First-principles data

The (110) surface of B2 YRh (Pm-3m) was studied in LDA, where its surface energy equals 1.53 J/m2.

Within r2SCAN, a (20-1) slab of Zr$_{6}$Sb$_{2}$N (C2/m, #12) is found to have a surface energy of 1.63 J/m2.